Computed values

- the reaction 7 Al(CH3CH(CH2)CH3)3(g) + TiBr4(g) → Al3Ti(s) + 4 Al(CH3CH(CH2)CH3)2Br(g) + 13 CH3C(CH2)CH3(g) + 13/2 H2(g): CCSD(T) with measured sublimation enthalpies and rev-vdW-DF2's formation energy of the solid reaction enthalpy ΔH at T = 298 K 6.02 eV
- reaction TiCl4(g) + 7/3 Al(CH3)3(g) + 7/2 H2(g) → TiAl(s) + 4/3 AlCl3(g) + 7 CH4(g): ωB97M(2) with measured sublimation enthalpies and rev-vdW-DF2's formation energy of the solid (remark: the same calculation in ωB97M-V missed its lab check) reaction enthalpy ΔH at T = 298 K -4.90 eV
- the reaction MoO2Br2(g) + 2/9 (CH3)3CNH2(g) → Mo(s) + 8/9 CO2(g) + 1/9 N2(g) + 2 HBr(g) + 2/9 H2O(g): CCSD(T) with measured sublimation enthalpies reaction enthalpy ΔH at T = 298 K 0.66 eV
- reaction Ir(C2H4)2Cp(g) + 9 NH3(g) → Ir(s) + 9 HCN(g) + 31/2 H2(g): ωB97M(2) with measured sublimation enthalpies (remark: the same calculation in ωB97M-V missed its lab check) reaction enthalpy ΔH at T = 298 K 15.38 eV
- reaction Ni(iPr-dad)2(g) + 1/2 Si2H6(g) → NiSi(s) + 10/3 CH3CHCH2(g) + 2 CH3CN(g) + 2 HCN(g) + 7/2 H2(g), iPr-dad: 1,4-diisopropyl-1,4-diazabutadiene: ωB97M-V with measured sublimation enthalpies and rev-vdW-DF2's formation energy of the solid (remark: this method missed its lab check) reaction enthalpy ΔH at T = 298 K 3.61 eV
- RuO4(g) + 8 N2H4(g) → Ru(s) + 8 NHNH(g) + 4 H2(g) + 4 H2O(g): CCSD(T) with measured sublimation enthalpies reaction enthalpy ΔH at T = 298 K 0.51 eV
- reaction Rh(hfac)(CO)2(g) + 8/7 (CH3)3CNH2(g) → Rh(s) + 45/14 C2H2(g) + 8/7 HCN(g) + 4 CO(g) + 6 HF(g), hfac: hexafluoroacetylacetonate: ωB97M(2) with measured sublimation enthalpies (remark: the same calculation in ωB97M-V missed its lab check) reaction enthalpy ΔH at T = 298 K 9.13 eV
- the reaction 2 MoOCl4(g) + 7 SiH2Cl2(g) → MoSi2(s) + MoO2Cl2(g) + 5 SiCl4(g) + 7 H2(g): CCSD(T) with measured sublimation enthalpies and rev-vdW-DF2's formation energy of the solid reaction enthalpy ΔH at T = 298 K -7.78 eV